| compound | space group | system | functional | remark | result |
|---|---|---|---|---|---|
| rubidium manganese copper telluride (Rb$_2$MnCu$_2$Te$_4$) | - | (110)-oriented slab, film thickness ~8 Å, plane indexed on the ordered lattice, S replacing the outermost Te atoms | DFT (r2SCAN) | - | E$_{vac}$ − E$_F$ 4.20 eV |
| palladium platinum indium fluoride (PdPtIn$_2$F$_{12}$) | C2/m | - | rev-vdW-DF2 | doubtful: the gap is so narrow that the bands may be crossed or inverted | calculated E$_g$ 0.07 eV |
| strontium platinum gold nitride (Sr$_2$PtAuN) | P4/mmm | neutral native Au interstitial, 30 atoms per supercell, pure elements as reference | PET-OMat-S (machine-learned potential) | - | E$_{form}$ 0.90 eV |
| L12 Fe$_3$Ge | - | Bi atom occupying a Fe lattice site, 16.7% Bi-doped | DFT (PBEsol) | - | density of electronic states g(E) within roughly 0.4 eV on either side of the Fermi level 0.974 states/eV per atom; spin polarisation in the vicinity of the Fermi level 16.08 %; net spin magnetic moment per cell 5.19 Bohr magnetons; largest on-site spin moment 2.710 Bohr magnetons |